Calculated properties

1. zincblende aluminum arsenide (F-43m, no. 216), Al-site Au (Au_Al), μ_i = μ_i(pure element) for every species: r2SCAN with HSE06 band edges (remark: not checked against measurements) defect formation energy at mid-gap 2.80 eV, lowest-formation-energy charge state at midgap -1 e